Calculated properties

Co3Ni in Pm-3m, (111) surface, 6.0 Å film by mBEEF (remark: doubtful) => density of electronic states g(E) within roughly 0.2 eV on either side of the Fermi level 0.734 states/eV per atom, spin polarization ratio near the Fermi energy -77.55 %